Simulation summary

1. ordered W0.4Mo0.6Se2 (space group Cm), nanosheet, 2 layers: r²SCAN+D3(BJ) cleaving energy 0.5 J m⁻²
2. Ga4TeSeS2 (space group Pm), nanosheet, 1 layer: HSE06+D3 cleaving energy 0.2 J m⁻²